Calculated properties

diamond cubic Si in Fd-3m, Se on Si's site, charge +1, spin 1/2, about Td symmetry, nucleus: Si with 4 Si at 2.36 Å, 5.83 Å from the atom with the most spin, mean of 12 alike by r²SCAN on HSE06 geometries -> net spin within the atom's Voronoi cell 0.006 electrons